With revTPSS, we obtain for a neutral N vacancy (next to 2 Nb and 4 Zr) in ZrNbN2 in Pmma (32-atom cell, from the pure elements) (remark: doubtful: it includes the strain energy of another functional's geometry) a formation energy of 2.95 eV.

Calculations on a neutral vacancy on the Nb sublattice (V_Nb) (site 2 of 2) in TiNb2Mo2N5 (titanium niobium molybdenum nitride) in P3m1 (40-atom supercell, elemental reference states) with PET-MAD-S 1.6 (machine-learned potential) yield a formation energy of 0.81 eV.

Calculations on a neutral vacancy on the Mo sublattice (V_Mo) in MoGaAs (molybdenum gallium arsenide) in Fmm2 (biaxially strained by +0.8% in the (110) plane, supercell of 27 atoms, pure-element chemical potentials) with LDA (remark: doubtful: it includes the strain energy of another functional's geometry) yield a formation energy of 1.98 eV.

With PBE+D3, we obtain for a neutral O vacancy (next to 2 Ge and 1 Sn) in SnGe2SiO8 in P2 (24-atom cell, from the pure elements) (remark: doubtful: it includes the strain energy of another functional's geometry) a formation energy of 3.91 eV.

With GGA-PBE, we obtain for a neutral Ge vacancy in KAgGeF6 in F-43m (36-atom cell, from the pure elements) a formation energy of 9.26 eV.

Calculations on a neutral Se-on-Te antisite (Se_Te) in HfSeTe in P3m1 (27-atom supercell, elemental reference states) with r²SCAN+D3(BJ) yield a formation energy of -0.85 eV.

Calculations on a neutral N interstitial in ZnGeN2 in P3m1 (36-atom cell, from the pure elements) with GGA-PBEsol yield a formation energy of 3.18 eV.

With r²SCAN, we obtain for a neutral In vacancy in InGaCuO4 in R3m (28-atom cell, from the pure elements) (remark: doubtful: it includes the strain energy of another functional's geometry) a formation energy of 6.71 eV.

With GGA-PBE, we obtain for a neutral Si interstitial in alpha-ThSi2-type LaSi2 in I41/amd (30-atom cell, La-rich) (remark: doubtful: it includes the strain energy of another functional's geometry) a formation energy of 4.06 eV.

Calculations on a neutral Te-on-Ga antisite (Te_Ga) in a sheet of gallium telluride (biaxially strained in plane by +2.4%, supercell of 36 atoms, tellurium-rich) with LDA (remark: doubtful: it includes the strain energy of another functional's geometry) yield a formation energy of 1.62 eV.

Calculations on neutral O in an interstitial position (O_i) in ordered In0.8Ga0.2As in Cm (30-atom supercell, elemental reference states) with GGA-PBE yield a formation energy of -0.95 eV.

With LAK, we obtain for a neutral vacancy on the Ta sublattice (V_Ta) in Li2TaNbO6 (lithium tantalum niobium oxide) in R3 (40-atom supercell, elemental reference states) (remark: doubtful: it includes the strain energy of another functional's geometry) a formation energy of 18.86 eV.